Computed values

Rb2SeCl4Br2 (No. 139), in the unit cell of Rb2SCl4Br2 / optPBE-vdW / electron effective mass: 0.51 electron masses
CO2 (Pbcn) / HSE06+D3 / electron effective mass: 0.71 electron masses
Mg2Pb2ZnSe5 (No. 44) / r²SCAN / electron effective mass: 0.58 electron masses
Ba2InGaO5 (No. 8), biaxially strained by +1% in the (001) plane / LDA / electron effective mass: 0.30 electron masses
CsYHgSe3 (No. 63), ε_[010] = +1.5%, uniaxial / vdW-DF-C09 / electron effective mass: 0.22 electron masses
Fr2NiF6 (No. 225), biaxially strained by +1.5% in the (001) plane, cell otherwise fixed / BEEF-vdW (remark: doubtful) / electron effective mass: 4.95 electron masses
r-BN, shear strain of +3% between the [1-100] and [11-20] directions / vdW-DF-C09 / electron effective mass: 0.50 electron masses
C4H12Br6O4Ta2 (No. 2), biaxially strained by -4.5% in the (001) plane / rVV10 (remark: doubtful) / electron effective mass: 4.10 electron masses